Computed values

PBEsol+SOC run on Rh4UYB4C2 (space group Cmmm, orthorhombic) finished: density of states within about 0.4 eV of the Fermi level = 0.628 states/eV per atom, largest spin moment on one atom = 1.130 μB, largest orbital moment on one atom, in size = 1.896 μB, energy of mixing from URh2B2C and YRh2B2C in the I4/mmm structure = -2.334 meV/atom